Computed values

compound	case	functional	remark	result
loss of one H atom from adsorbed SiH4 to the Mo(110) surface, leaving SiH3* and H*, at a bromine precoverage of 3.6 atoms per nm²	surface cell area 1.12 nm²	rev-vdW-DF2	this method missed its lab check on clean surfaces' barriers; an adsorbed state may be short-lived; it may split as it lands	activation barrier from the adsorbed reactant 0.05 eV
surface decomposition of SiHF3* to SiHF2* + F* on the Si termination of CoSi2(111)	-	r2SCAN+rVV10//rev-vdW-DF2	the same calculation in rev-vdW-DF2 missed its lab check	activation barrier from the adsorbed reactant 0.96 eV; energy of the transition state relative to the gas-phase reactant 0.73 eV
elementary step CH2CCCH2CHC* + * → CH2CCCHCHC* + H* on Ir(211)	-	optB88-vdW//rev-vdW-DF2	the same calculation in rev-vdW-DF2 missed its lab check	activation barrier from the adsorbed reactant 1.09 eV
elementary step CH2CH* + * → CH2C* + H* on Ru(10-11)	-	rev-vdW-DF2	this method missed its lab check	activation barrier from the adsorbed reactant 0.16 eV
the reaction SiH3Br* → SiH2Br* + H* on Si-terminated tetragonal MoSi2(112)	-	optB88-vdW//rev-vdW-DF2	the same calculation in rev-vdW-DF2 missed its lab check	activation barrier from the adsorbed reactant 0.52 eV; energy of the transition state relative to the gas-phase reactant 0.06 eV
reaction Ni(dmap)2* → Ni(dmap)* + dmap* on Al/Ni-terminated NiAl(110)	dmap: 1-dimethylamino-2-propoxide	rev-vdW-DF2	this method missed its lab check; the barrier may be far too high, as the path may not begin at the reactant's lowest pose; DFT didn't follow the whole path	activation barrier from the adsorbed reactant 0.73 eV; energy of the transition state relative to the gas-phase reactant -1.29 eV
reaction Ti(CH3CH(CH3)O)4* → Ti(CH3CH(CH3)O)3* + CH3CH(CH3)O* on Si-terminated C49-TiSi2(021) (axes a < c < b)	-	r2SCAN+rVV10//rev-vdW-DF2	the same calculation in rev-vdW-DF2 missed its lab check	activation barrier from the adsorbed reactant 0.37 eV; energy of the transition state relative to the gas-phase reactant -1.76 eV
elementary step SiBr3* + * → SiBr2* + Br* on W(110)	-	RPBE//rev-vdW-DF2	a reactant or product has no intact minimum; further bonds break past the saddle	activation barrier from the adsorbed reactant 0.04 eV
elementary step Al(CH3)2F* + * → Al(CH3)F* + CH3* on Al-terminated Al3Ti(110)	-	RPBE//rev-vdW-DF2	-	activation barrier from the adsorbed reactant 0.04 eV; energy of the transition state relative to the gas-phase reactant -0.53 eV
decomposition of adsorbed CHCO to adsorbed CH and adsorbed CO on the Rh(211) surface	-	optB88-vdW//rev-vdW-DF2	the same calculation in rev-vdW-DF2 missed its lab check	activation barrier from the adsorbed reactant 0.64 eV
CCN* dissociation into CN* and C* on the Ru/Si-terminated (110) surface of CsCl-type RuSi	-	rev-vdW-DF2	this method missed its lab check	activation barrier from the adsorbed reactant 1.33 eV
the reaction CHCCH* → CHC* + CH* on Cu(111)	-	r2SCAN+rVV10//rev-vdW-DF2	the same calculation in rev-vdW-DF2 missed its lab check	activation barrier from the adsorbed reactant 1.77 eV
Al–N(CH3)2 bond cleavage in Al(N(CH3)2)2F* giving Al(N(CH3)2)F* + N(CH3)2* on the Al termination of RuAl(100)	-	optB88-vdW//rev-vdW-DF2	the same calculation in rev-vdW-DF2 missed its lab check	activation barrier from the adsorbed reactant 1.27 eV; energy of the transition state relative to the gas-phase reactant -2.21 eV
decomposition of adsorbed SiCl2N(C(CH3)(NCH(CH3)2))(CH(CH3)2) to adsorbed N,N'-diisopropylacetamidinate and adsorbed SiCl2 on the silicon-terminated (111) surface of NiSi2	iPr-amd: N,N'-diisopropylacetamidinate	RPBE//rev-vdW-DF2	-	activation barrier from the adsorbed reactant 0.95 eV
reaction Ir(cod)* → Ir(cyclo[CH2CH2CHCHCH2CHCHCH])* + H* on Al/Ir-terminated IrAl(110)	cod: 1,5-cyclooctadiene	RPBE//rev-vdW-DF2	-	activation barrier from the adsorbed reactant 1.33 eV
elementary step CH3CCHCCH3* → CH3CCHCCH2* + H* at the Co/Si-terminated (100) surface of CoSi	-	r2SCAN+rVV10//rev-vdW-DF2	the same calculation in rev-vdW-DF2 missed its lab check; the slab's lower magnetic state isn't used	activation barrier from the adsorbed reactant 0.39 eV
Al(CH3)2Cl2* dissociation into Al(CH3)Cl2* and CH3* on the Al/Rh-terminated RhAl(110) surface	-	optB88-vdW//rev-vdW-DF2	the same calculation in rev-vdW-DF2 missed its lab check	activation barrier from the adsorbed reactant 0.29 eV
elementary step SiFI3* → SiI3* + F* at the Ni/Si-terminated (111) surface of NiSi	-	optB88-vdW//rev-vdW-DF2	the same calculation in rev-vdW-DF2 missed its lab check; the path may rise further; only an estimate, as no saddle converged; further bonds break past the saddle	activation barrier from the adsorbed reactant 0.34 eV; energy of the transition state relative to the gas-phase reactant -0.50 eV